- ZrHf₂S₂Se₄ (C2, No. 5): rVV10 (remark: doubtful) mean electron mass 0.55 electron masses
- gadolinium niobate (I4₁/amd, No. 141): PBEsol density 5.877 g/cm³, mean distance to the nearest neighbour 1.920 Å, lattice constant a 7.309 Å, lattice constant c 6.646 Å, mean distance from the Nb site to its 4 nearest neighbours 1.842 Å